Simulation summary

We ran r2SCAN on CuTa2O6 (P21/c) and found that its density ρ is 8.41 g cm⁻³, its signed distance to the hull of all other phases (positive above) is 18 meV per atom and its atomization energy per atom is 6.65 eV/atom.
We ran r2SCAN on tetragonal ZnBeTe2 (P-4m2) and found that its density ρ is 5.36 g cm⁻³, its signed distance to the hull of all other phases (positive above) is 20 meV per atom and its atomization energy per atom is 2.95 eV/atom.
We ran r2SCAN+U on Cu2Nb4O11 (Cc) and found that its density ρ is 5.31 g cm⁻³.
We ran r2SCAN on tetragonal Y2ScAlN (P4/mmm) and found that its density ρ is 4.34 g cm⁻³, its signed distance to the hull of all other phases (positive above) is 21 meV per atom, its atomization energy per atom is 5.21 eV/atom and its density of states at the Fermi level is 0.48 per eV per atom.
When trigonal TlCu3O2 (P-3m1) is calculated with r2SCAN+U, the density ρ is 7.23 g cm⁻³ and the signed distance to the hull of all other phases (positive above) is 57 meV per atom.
We ran r2SCAN+U on tetragonal MgVSiO4 (P4_122) and found that its density ρ is 4.10 g cm⁻³ and its signed distance to the hull of all other phases (positive above) is 30 meV per atom.
When rhombohedral Sc20Zr7N26 (R3m) is calculated with r2SCAN, the density ρ is 5.06 g cm⁻³, the signed distance to the hull of all other phases (positive above) is 9 meV per atom, the atomization energy per atom is 6.74 eV/atom and the density of states at the Fermi level is 0.19 per eV per atom.
When SiSF8 (P1) is calculated with r2SCAN+rVV10, the density ρ is 2.65 g cm⁻³ and the atomization energy per atom is 4.01 eV/atom.